Calculated properties

* Ta2Co3NiSi4 in P-4m2: r²SCAN V/N 13 Å3/atom
* monoclinic ClN3Pb in P21/m, No. 11: GGA-PBEsol (remark: without LO-TO splitting) top zone-centre optical mode 2161 cm⁻¹
* cubic AgPd4Sn in F-43m, No. 216, at the lattice parameters of AgCu4Sn: PBEsol+DMFT calculated band gap 0.0 eV
* tetragonal AuPdTi in I4mm, No. 107: SevenNet-l3i5 (machine-learned potential) elastic stiffness constant C44 47.47 GPa, Hill-averaged Poisson ratio 0.393
* monoclinic Bi2Sb2Sc2Se9 in Cm, No. 8: r²SCAN+D3(BJ) heat of formation -0.9 eV atom⁻¹
* Na2CdSnSSe3 in Cm: GGA-PBEsol (remark: doubtful) mean high-frequency relative permittivity 5.310, mean long-wavelength refractive index 2.304
* BaLuCuCoO5 in P4mm: GGA-PBEsol (remark: doubtful) refractive index at 589 nm 1.849, refractive index at 193 nm 2.022, extinction coefficient κ (λ = 193 nm) 0.849
* monoclinic S2Sn in P21/c, No. 14, under biaxial strain of -1% in the (100) plane: HSE06+D3 calculated minimum direct band gap 3.058 eV, E_strained − E_unstrained 0.749 meV per atom, average in-plane stress (tensile positive) -0.344 GPa [experiment: unstrained S2Sn (CdI2 type (C6), P-3m1): smallest direct gap 2.88 eV (direct transition, optical absorption)]